Simulation summary

According to r2SCAN+rVV10, an unsupported (111) nanosheet comprising 8 cationic layers of m-HfO₂ (P21/c) (with 4 × (O replaced by 2 F) on each face per 49 Å² cell) (remark: not checked against measurements) has a surface stress along the cell's 7.26 Å edge (positive if tensile) of -0.24 N/m, a surface stress perpendicular to the cell's 7.26 Å edge (positive if tensile) of 1.70 N/m and a magnitude of the shear surface stress along the cell's 7.26 Å edge of 0.95 N/m.
According to scalar-relativistic r2SCAN, an isolated neutral Cr–La atom pair (lowest electronic state found, classical scattering by the repulsive part of the potential, by centre-of-mass energy) (remark: not checked against measurements) has a momentum-transfer cross section (at 100 eV) of 4.17 Å², a momentum-transfer cross section (at 300 eV) of 2.69 Å², a momentum-transfer cross section (at 1000 eV) of 1.48 Å² and a momentum-transfer cross section (at 3000 eV) of 0.782 Å².
At the HSE06 hybrid DFT level, Ni on Ge's site in diamond-cubic Ge [Fd-3m] (net spin 1 μB at charge -1 and 2 μB at charge -2) (remark: the spin is unsure) shows a transition level above valence band (-1/-2) of 0.37 eV and a transition level below conduction band (-1/-2) of 0.42 eV. In the lab, Ge (Fd-3m) shows a defect level above the valence band of 0.44 eV (for Ni, acceptor, second ionization level (E2)) and a defect level below the conduction band of 0.3 eV (for Ni, double acceptor, doubly charged A2-, resistivity).
At the r2SCAN ΔSCF level, an O atom (neighbours Ga at 1.88 Å (which has 4 O), Zn at 1.96 Å (4 O), In at 2.40 Å (6 O), In at 2.41 Å (6 O)) in amorphous InGaZnO4 of low density (5.53 g/cm³) (defect-free, quenched sample 3) (remark: not checked against measurements; a learned potential made the glass) shows a core-level O 1s binding-energy shift (relative to its element's mean in the defect-free film) of -0.22 eV.
According to r2SCAN with HSE06 band edges, Y-site Ru (Ru_Y) in YAG (Al₅O₁₂Y₃) [Ia3̄d, #230] (with the pure elements as reservoirs) (remark: not checked against measurements) has a formation energy with Fermi level in mid gap of 9.59 eV and a most stable charge with Fermi level in mid gap of 0.00 e.
At the r2SCAN+rVV10 level, the etch step (*Ge)(*GeCl)(*Si)SiCl + Cl2(g) → (*Ge)(*Si)SiCl2 + *GeCl2 (Cl2 breaking the Si-Ge dimer bond) on Si0.5Ge0.5(100)-(2×1), with one Cl on each dimer atom (1.22 nm² cell) (remark: one random arrangement of the alloy) shows a Si-Cl distance at the transition state (a bond that the reaction forms) of 2.27 Å, a Ge-Cl distance at the transition state (a bond that the reaction forms) of 3.93 Å, a Cl-Cl distance at the transition state (a bond that the reaction breaks) of 2.41 Å, a Si-Ge distance at the transition state (a bond that the reaction breaks) of 2.61 Å and a lower bound on the transition state's imaginary frequency of 184 cm-1.
At the RPBE-D3//r2SCAN+rVV10 level, RuO₄ on Si(111) terminated by one H atom per surface Si atom (coverage 0.87 per nm², intact) (remark: not checked against measurements; at best metastable, as a reacted form is lower in r2SCAN+rVV10; a bond of the surface opens) shows an adsorption energy (negative if bound) of -1.94 eV.
At the transition-state theory on rev-vdW-DF2//r2SCAN+rVV10 level, the reaction Mo(PhEt)2 → Mo(PhEt)* + PhEt* (Mo(PhEt)2 = bis(ethylbenzene)molybdenum) at a full inhibitor layer of acetic acid (bound by AcOH → C2H3O2* + ½ H2; 5.6 per nm²), less one molecule per cell, on bare TiN(100) (1.78 nm² cell, gas at 10 Pa) (remark: not checked against measurements; a spectator ligand has slipped on or left its metal; from a constrained structure, not a true saddle; with estimated vibrations) shows a Arrhenius activation energy of the reaction from the adsorbed state (250 °C) of 2.80 eV, a log10 of the rate constant of the reaction from the adsorbed state in s⁻¹ (250 °C) of -14.1, a log10 of the reverse rate constant in s⁻¹ (250 °C) of -15.2 and a log10 of the reaction probability per collision (250 °C) of -25.6.